At the LDA level, ordered Ba0.5Sr0.5Tl2S2 (#10) (remark: doubtful) shows a conduction-band effective mass of 0.30 m_e.
According to PBEsol, Ru4Sb3AsS4 (#1) has a reciprocal of the direction-averaged inverse hole effective mass of 0.645 m_e and a ΔH_mix relative to RuAsS (P21) and RuSbS (P21) of 8.155 meV per atom.